Formula; Case; Method; Remark; Result
amorphous InGaZnO4; "Zn atom (bonded to 4 O; 2.19 Å from the defect) at an O vacancy (charge 0; the missing O was bonded to 1 In and 3 Zn; nearest metals In at 1.6 Å, Zn at 1.8 Å, Zn at 2.2 Å, Zn at 2.6 Å and In at 3.2 Å)"; LAK on r²SCAN geometries; "such values missed their lab check; a learned potential made the glass"; ⁶⁷Zn quadrupole coupling C_Q (eQV_zz/h) 36.5 MHz
amorphous In-Zn oxide (In:Zn = 1:5); "Zn atom (bonded to 4 O; 3.92 Å from the defect) at an O vacancy holding one H (charge +1; as H on metal; the missing O was bonded to 4 Zn; nearest metals Zn at 2.0 Å, Zn at 2.1 Å, Zn at 2.2 Å, Zn at 2.6 Å and Zn at 3.6 Å)"; LAK on r²SCAN geometries; "such values missed their lab check; a learned potential made the glass; includes a lasting rearrangement of the glass"; ⁶⁷Zn quadrupole coupling C_Q (eQV_zz/h) -20.4 MHz
amorphous In-Ga-Zn-O (In:Ga:Zn = 2:2:1); Zn atom (bonded to 4 O at 1.92 to 2.02 Å), defect-free, quenched sample 8; LAK on r²SCAN geometries; "such values missed their lab check; a learned potential made the glass"; ⁶⁷Zn quadrupole coupling C_Q (eQV_zz/h) 15.5 MHz
amorphous In-Ga-Zn-O (In:Ga:Zn = 3:1:2); "Zn atom (bonded to 5 O; to 6 O without the defect; 2.54 Å from the defect) at an O vacancy (charge +2; the missing O was bonded to 1 In and 3 Zn; nearest metals Zn at 2.2 Å, In at 2.3 Å, Zn at 2.5 Å, Zn at 2.5 Å and Zn at 3.4 Å)"; LAK on r²SCAN geometries; "such values missed their lab check; a learned potential made the glass"; ⁶⁷Zn quadrupole coupling C_Q (eQV_zz/h) 28.1 MHz
amorphous In-Ga-Zn oxide (In:Ga:Zn = 1:1:2); "Zn atom (bonded to 3 O; to 4 O without the defect; 3.48 Å from the defect) at an O vacancy holding two H (charge 0; as two H on metals; the missing O was bonded to 3 In and 1 Zn; nearest metals In at 2.1 Å, Zn at 2.3 Å, In at 2.5 Å, In at 2.6 Å and Zn at 3.4 Å)"; r²SCAN; "such values missed their lab check; a learned potential made the glass; includes a lasting rearrangement of the glass"; "⁶⁷Zn quadrupole coupling C_Q (eQV_zz/h) 62.0 MHz; quadrupole asymmetry parameter η 0.06"
amorphous In-Ga-Zn-O (In:Ga:Zn = 1:1:4); "Zn atom (bonded to 4 O; 3.40 Å from the defect) at interstitial H (charge -1; as H on metal; nearest metals Zn at 1.7 Å, In at 2.0 Å, Zn at 2.4 Å, Zn at 3.1 Å and Ga at 3.3 Å)"; r²SCAN; "such values missed their lab check; a learned potential made the glass; usually not the lowest form at this charge"; "⁶⁷Zn quadrupole coupling C_Q (eQV_zz/h) 33.0 MHz; quadrupole asymmetry parameter η 0.10"
amorphous In-Ga-Zn-O (In:Ga:Zn = 5:1:6); Zn atom (bonded to 4 O at 1.90 to 2.03 Å), defect-free, quenched sample 3; HSE06 on r²SCAN geometries; "such values missed their lab check; a learned potential made the glass"; ⁶⁷Zn quadrupole coupling C_Q (eQV_zz/h) -19.9 MHz
amorphous In-Ga-Zn-O (In:Ga:Zn = 2:1:1); "Zn atom (bonded to 4 O; 2.42 Å from the defect) at interstitial H (charge +1; as a hydroxyl; nearest metals Zn at 2.2 Å, Ga at 2.4 Å, Zn at 2.4 Å, In at 2.6 Å and In at 2.8 Å)"; HSE06 on r²SCAN geometries; "such values missed their lab check; a learned potential made the glass; the sign means little, as η is near 1"; ⁶⁷Zn quadrupole coupling C_Q (eQV_zz/h) -14.3 MHz
amorphous In-Zn oxide (In:Zn = 1:3); Zn atom (bonded to 5 O at 1.97 to 2.44 Å), defect-free, quenched sample 2; HSE06 on r²SCAN geometries; "such values missed their lab check; a learned potential made the glass"; ⁶⁷Zn quadrupole coupling C_Q (eQV_zz/h) 10.3 MHz
amorphous In-Ga-Zn-O (In:Ga:Zn = 2:1:2); Zn atom (bonded to 4 O at 1.93 to 2.05 Å), defect-free, quenched sample 4; LAK on r²SCAN geometries; "such values missed their lab check; a learned potential made the glass; the sign means little, as η is near 1"; ⁶⁷Zn quadrupole coupling C_Q (eQV_zz/h) 17.6 MHz
amorphous Ga-Zn oxide (Ga:Zn = 2:1); "Zn atom (bonded to 5 O; 3.13 Å from the defect) at an O vacancy (charge +2; the missing O was bonded to 3 Ga; nearest metals Ga at 2.0 Å, Ga at 2.2 Å, Ga at 2.4 Å, Zn at 3.1 Å and Ga at 3.1 Å)"; HSE06 on r²SCAN geometries; "such values missed their lab check; a learned potential made the glass"; ⁶⁷Zn quadrupole coupling C_Q (eQV_zz/h) 14.5 MHz
amorphous In-Ga-Zn-O (In:Ga:Zn = 4:2:3); "Zn atom (bonded to 4 O; 3.55 Å from the defect) at an O vacancy holding two H (charge 0; as two H on metals; the missing O was bonded to 2 In and 2 Ga; nearest metals Ga at 1.7 Å, Ga at 2.2 Å, In at 2.4 Å, In at 2.4 Å and Zn at 3.6 Å)"; HSE06 on r²SCAN geometries; "such values missed their lab check; a learned potential made the glass"; ⁶⁷Zn quadrupole coupling C_Q (eQV_zz/h) -24.8 MHz